r²SCAN+rVV10 run on tricalcium uranate (Ca₃UO₆) (R3̄), (011̄2) slab finished: surface energy = 1.2 J/m2
r²SCAN run on Ta4CN (C2/m), (100) surface finished: work function = 4.9 eV
r²SCAN run on aragonite CaCO3 (Pnma) finished: density = 2.96 g/cm³, energy above competing phases = -223 meV/atom, cohesive energy = 6.08 eV/atom; vs measured: density 2.95 g/cm³ (aragonite, from specific gravity); CaCO3 (R-3c): cohesive energy 2849.3 kJ/mol (298 K, standard enthalpy of atomisation)
r²SCAN run on Ta₅Ge₃B (P6₃/mcm) finished: bulk modulus = 218 GPa
Boltzmann equation in r²SCAN run on ordered Mg₀.₅Hg₀.₅Se (Pmn2₁) finished: share of the lattice thermal conductivity that is tunnelling between modes at 300 K by the Boltzmann equation in r2SCAN = 12.00 %, ratio of the best direction's lattice thermal conductivity to the worst's at 300 K by the Boltzmann equation in r2SCAN = 2.35, lattice thermal conductivity in its worst direction at 300 K by the Boltzmann equation in r2SCAN = 0.50 W/(m K), mean width of the phonons, as a share of their frequency, at 300 K by the Boltzmann equation in r2SCAN = 5.20 %, mean lattice thermal conductivity in r2SCAN at 300 K = 0.80 W/(m K)
r²SCAN run on titanium tin nitride Ti₂SnN (P6₃/mmc), (101̄0) slab finished: work function = 3.6 eV
HSE run on Al₂SiTe (I4̄2d) finished: computed least direct gap = 1.58 eV
r²SCAN, from the optical spectrum run on Ho2Ni2Al (Immm) finished: plasma energy of the free electrons = 4.02 eV
r²SCAN run on Sc-Ni-Ir compound Sc₄NiIr₂ (R3̄m) finished: volume = 18 Å³/atom
r²SCAN+rVV10 run on ZrSnTe (P4/nmm), (001) surface finished: work function = 4.7 eV
G0W0@r²SCAN run on ordered ZnTe₀.₈₇₅S₀.₁₂₅ (F4̄3m) finished: electrons' onset of fast impact ionisation by G0W0 = 6.94 eV, computed band gap by G0W0, as the ionisation rates use it = 1.89 eV, holes' onset of fast impact ionisation by G0W0 = 11.0 eV, lifetime of electrons 15 eV above the conduction bottom by G0W0 = 0.61 fs
r²SCAN+rVV10 run on BaSn3S4 (P21/c), temperature: 300 finished: lattice thermal conductivity in its best direction at 300 K by the Boltzmann equation in r2SCAN = 0.74 W/(m K), mean lattice thermal conductivity with one isotope of each element at 300 K by the Boltzmann equation in r2SCAN = 0.59 W/(m K), share of the heat-carrying phonons' scattering that is by four-phonon collisions at 300 K by the Boltzmann equation in r2SCAN = 23.4 %, free path beyond which half of the heat is carried at 300 K by the Boltzmann equation in r2SCAN = 3.9 nm, lattice thermal conductivity along a at 300 K by the Boltzmann equation in r2SCAN = 0.57 W/(m K), lattice thermal conductivity along b at 300 K by the Boltzmann equation in r2SCAN = 0.46 W/(m K)
r²SCAN, from the optical spectrum run on Hf11Ga10 (I4/mmm) finished: plasma energy of the free electrons = 1.37 eV
HSE run on chalcopyrite magnesium germanium diphosphide finished: computed least direct gap = 2.11 eV, density = 2.99 g/cm³, energy above competing phases = 3 meV/atom; vs measured: MgGeP2 (sphalerite, F-43m): band gap 2.0 eV, density 2.92 g/cm³ (298 K, X-ray)
r²SCAN+DMFT at 600 K with a fixed double counting, paramagnetic, from the conductivity under 0.5 eV run on terbium iron silicide TbFeSi (P4/nmm) finished: plasma energy of the conductivity under 0.5 eV by DMFT = 3.52 eV
r²SCAN run on zirconium nitride Zr₅N₂ (C2/c), (111) slab finished: surface energy = 2.1 J/m2
r²SCAN run on Ba2CuGeSi2 (Fmmm) finished: shear modulus = 42 GPa, Young's modulus = 102 GPa
r²SCAN run on barium lutetium oxide Ba₃Lu₂O₇ (I4/mmm) finished: volume = 17 Å³/atom
r²SCAN run on scandium hafnium nitride ScHfN₂ (I4₁/amd) finished: volume = 11 Å³/atom
r²SCAN+rVV10 run on sodium barium oxide NaBa₂O (Cmme), (001) slab finished: surface energy = 0.3 J/m2
r²SCAN run on tetragonal barium metatitanate (P4mm) finished: density = 5.97 g/cm³, energy above competing phases = -39 meV/atom, cohesive energy = 6.46 eV/atom; vs measured: density 5.9 g/cm³
Meep, on r²SCAN run on tantalum manganese phosphide TaMnP (Pnma) finished: wire-grid extinction ratio at 193 nm = 27.9 dB, wire-grid transmittance at 193 nm = 28 %
r²SCAN's bands fitted to HSE06's (with spin-orbit coupling) run on SrAg2GeS4 (I-42m), temperature: 300, bands: hse06, doping: 19 finished: band gap of the bands used, in HSE06 with spin-orbit coupling, negative for an overlap = 1.36 eV
HSE run on LiNbO3-type magnesium metastannate finished: computed least direct gap = 4.32 eV, computed band gap with spin-orbit coupling = 4.20 eV; vs measured: MgSnO3 (phase not stated): optical gap 3.38 eV (film, direct allowed, spray-deposited from 1:1 Mg:Sn solution, annealed at 500 C, Tauc plot)